## GeSi2O6 in C2/c
r²SCAN results
V/N: 12.8 Å³/atom

## (10-10)-oriented Rb2Si4O9 surface in P6_3/m
band alignment in G0W0 (on r²SCAN's bands) results
ionisation potential of the most stable crystal face from one-shot GW: 8.16 eV
G0W0 electron affinity of the most stable surface: -0.19 eV

## TaVO4 in I-4m2
HSE results
V/N: 12.2 Å³/atom

## Nb5MoSb4Te10 in Fmm2
r²SCAN+rVV10 results
remark: the magnetic order is undecided
site magnetic moment (max.): 0.69 μB
spontaneous magnetization: 0.02 T
abs(P(E_F)): 70 %
energy of the lowest non-ferromagnetic order relative to the ferromagnetic state: 2 meV per magnetic atom

## Sr2Ni2GeP in Cmc2_1
r²SCAN results
G-modulus: 33 GPa
Young's modulus: 87 GPa

## KTi4O4N2 in P2_1/m
r²SCAN results
enthalpy of formation: -2.64 eV per atom

## Zr2MoMnGe2 in P-4m2
r²SCAN results
enthalpy of formation: -0.61 eV per atom

## La6Co11Ga3 in I-42m
r²SCAN+rVV10, with faces that a learned potential relaxed and DFT didn't results
nanoparticle formation energy ΔE_f at a size of 5 nm, using slab models relaxed only with a machine-learned interatomic potential: 0.018 eV per atom

## Cu3P in Pm-3m
HSE results
enthalpy of formation: 0.08 eV per atom
lab value: Cu3P (hexagonal, P63cm): formation enthalpy = -0.3913 eV/atom (298 K)

## Zn3Ga10Ge3P16 in P-43n
r²SCAN results
ρ: 4.14 g/cc
ΔE vs. competing phases: 1 meV/atom
cohesion energy: 3.52 eV per atom

## In4Al4SbAs7 in P2221, interstitial H
the study of a defect (r²SCAN+rVV10, against HSE06's band edges) results
defect formation energy for a midgap Fermi level, minimized over the allowed atomic chemical potentials: 1.85 eV

## Ba2Ca3O(O2)4 in C2, (201) surface
r²SCAN results
surface energy per unit area: 0.48 J m⁻²